Simulation summary

r²SCAN+rVV10 run on Co₆Ru (101̄1) surface (R3̄, #148), 8.3 Å film finished: net magnetic moment = 1.86 μB/atom
LDA run on InNi₈ (110) surface (I4/mmm, #139), 10.7 Å film finished: net magnetic moment = 0.37 μB/atom
r2SCAN run on SnAlMn₄C₂ (112̄0) surface (P6̄m2, #187), 4.4 Å film (remark: not the ground state) finished: net magnetic moment = 1.44 μB/atom
PBEsol run on Cr4AgZnTe4Se4 (Imm2) finished: net magnetic moment = 0.80 μB/atom
PBEsol run on BaRuIrAs2, (100) film, about 8 Å thick, with Co for the outermost Ru finished: net magnetic moment = 0.07 μB/atom
PBEsol run on NpH₂ (111) surface (Fm3̄m, #225), 5.9 Å film (remark: not the ground state) finished: net magnetic moment = 1.40 μB/atom
r²SCAN+D3(BJ)-ATM run on Ca2VO4 (Pbam), (010) surface, 13.7 Å film finished: net magnetic moment = 0.14 μB/atom
PBEsol run on A15 Fe (001) surface, 9.4 Å film finished: net magnetic moment = 2.27 μB/atom